First-principles data

With r²SCAN, we obtain for CaPtGe2 (Cmcm) a free-carrier plasma energy without interband screening of 4.92 eV, a lowest principal unscreened plasma frequency of 3.25 eV, a lowest-energy plasmon of 14.16 eV, an opaque-surface solar absorptance α_sol of 43 %, a T_vis of a 10 nm film of 40 % and a width of the energy range where the principal components of Re ε differ in sign of 0.00 eV. Calculations on Ga2 Mn1 Nb6 (P-62m) with r²SCAN yield a free-carrier plasma energy without interband screening of 3.62 eV, a lowest principal unscreened plasma frequency of 2.35 eV, a lowest-energy plasmon of 19.81 eV, an opaque-surface solar absorptance α_sol of 40 %, a T_vis of a 10 nm film of 19 % and a width of the energy range where the principal components of Re ε differ in sign of 0.00 eV. With r²SCAN, we obtain for Ni2RhIr2 (P-3m1) a free-carrier plasma energy without interband screening of 6.65 eV, a lowest principal unscreened plasma frequency of 5.03 eV, a localised surface plasmon Q factor (−ε1/ε2) for 633 nm light of 0.77, an opaque-surface solar absorptance α_sol of 22 %, a T_vis of a 10 nm film of 12 % and a width of the energy range where the principal components of Re ε differ in sign of 0.00 eV. With r²SCAN, we obtain for Ti2C (Pnma) a free-carrier plasma energy without interband screening of 3.06 eV, a lowest principal unscreened plasma frequency of 2.52 eV, a lowest-energy plasmon of 15.55 eV, an opaque-surface solar absorptance α_sol of 51 %, a T_vis of a 10 nm film of 36 % and a width of the energy range where the principal components of Re ε differ in sign of 0.00 eV. Calculations on NbMoB (Cmcm) with r²SCAN yield a free-carrier plasma energy without interband screening of 4.55 eV, a lowest principal unscreened plasma frequency of 4.37 eV, a lowest-energy plasmon of 23.08 eV, an opaque-surface solar absorptance α_sol of 42 %, a T_vis of a 10 nm film of 17 % and a width of the energy range where the principal components of Re ε differ in sign of 0.00 eV. With r²SCAN, we obtain for Ga1 La1 Pt2 Si1 (P4/nmm) a free-carrier plasma energy without interband screening of 4.33 eV, a lowest principal unscreened plasma frequency of 2.04 eV, a lowest-energy plasmon of 14.78 eV, a localised surface plasmon Q factor (−ε1/ε2) for 633 nm light of 0.22, an opaque-surface solar absorptance α_sol of 41 % and a T_vis of a 10 nm film of 35 %. Calculations on Ba3 Ga4 Zn4 (Immm) with r²SCAN yield a free-carrier plasma energy without interband screening of 3.52 eV, a lowest principal unscreened plasma frequency of 3.11 eV, a lowest-energy plasmon of 10.61 eV, a localised surface plasmon Q factor (−ε1/ε2) for 633 nm light of 0.22, an opaque-surface solar absorptance α_sol of 43 % and a T_vis of a 10 nm film of 36 %. Calculations on Pt8 Sn1 (I4/mmm) with r²SCAN yield a free-carrier plasma energy without interband screening of 5.91 eV, a lowest principal unscreened plasma frequency of 5.71 eV, a localised surface plasmon Q factor (−ε1/ε2) for 633 nm light of 0.52, an opaque-surface solar absorptance α_sol of 29 %, a T_vis of a 10 nm film of 21 % and a width of the energy range where the principal components of Re ε differ in sign of 0.00 eV. Calculations on Co2 La1 P1 Si1 (I4mm) with r²SCAN yield a free-carrier plasma energy without interband screening of 4.04 eV, a lowest principal unscreened plasma frequency of 3.58 eV, a lowest-energy plasmon of 15.83 eV, an opaque-surface solar absorptance α_sol of 52 %, a T_vis of a 10 nm film of 35 % and a width of the energy range where the principal components of Re ε differ in sign of 0.00 eV. With r²SCAN, we obtain for As1 Bi2 Hf4 P1 (P-3m1) a free-carrier plasma energy without interband screening of 2.37 eV, a lowest principal unscreened plasma frequency of 2.07 eV, a lowest-energy plasmon of 18.01 eV, an opaque-surface solar absorptance α_sol of 48 %, a T_vis of a 10 nm film of 29 % and a width of the energy range where the principal components of Re ε differ in sign of 0.00 eV. Calculations on Bi1 Pd5 Se1 (P4/mmm) with r²SCAN yield a free-carrier plasma energy without interband screening of 4.23 eV, a lowest principal unscreened plasma frequency of 3.99 eV, a lowest-energy plasmon of 18.37 eV, a localised surface plasmon Q factor (−ε1/ε2) for 633 nm light of 0.12, an opaque-surface solar absorptance α_sol of 42 % and a T_vis of a 10 nm film of 23 %. Calculations on Ni2TaIn (P4/mmm) with r²SCAN yield a free-carrier plasma energy without interband screening of 4.57 eV, a lowest principal unscreened plasma frequency of 4.29 eV, a lowest-energy plasmon of 12.41 eV, an opaque-surface solar absorptance α_sol of 49 %, a T_vis of a 10 nm film of 24 % and a width of the energy range where the principal components of Re ε differ in sign of 0.00 eV. With r²SCAN, we obtain for ZrCu2Ga2 (I4/mmm) a free-carrier plasma energy without interband screening of 5.59 eV, a lowest principal unscreened plasma frequency of 5.24 eV, a lowest-energy plasmon of 15.56 eV, a localised surface plasmon Q factor (−ε1/ε2) for 633 nm light of 0.02, an opaque-surface solar absorptance α_sol of 43 % and a T_vis of a 10 nm film of 33 %. With r²SCAN, we obtain for In1 La5 (Cmmm) a free-carrier plasma energy without interband screening of 3.35 eV, a lowest principal unscreened plasma frequency of 3.20 eV, a lowest-energy plasmon of 9.80 eV, a localised surface plasmon Q factor (−ε1/ε2) for 633 nm light of 0.77, an opaque-surface solar absorptance α_sol of 29 % and a T_vis of a 10 nm film of 22 %. With r2SCAN+rVV10, we obtain for BaGaAs (C2/m) a free-carrier plasma energy without interband screening of 1.54 eV, a lowest principal unscreened plasma frequency of 1.27 eV, a lowest-energy plasmon of 11.00 eV, an interband absorption edge of 0.42 eV, an opaque-surface solar absorptance α_sol of 63 % and a T_vis of a 10 nm film of 39 %. With r²SCAN, we obtain for YPdAu (I4mm) a free-carrier plasma energy without interband screening of 4.21 eV, a lowest principal unscreened plasma frequency of 4.01 eV, a lowest-energy plasmon of 11.48 eV, a localised surface plasmon Q factor (−ε1/ε2) for 633 nm light of 0.07, an opaque-surface solar absorptance α_sol of 49 % and a T_vis of a 10 nm film of 44 %.